Computed values

According to optPBE-vdW, tetragonal Mn3TaZr2 (space group P4/mmm, No. 123) (+0.8% axial strain in the [001] direction) (remark: doubtful) has a volume of 15.7 Å³ per atom.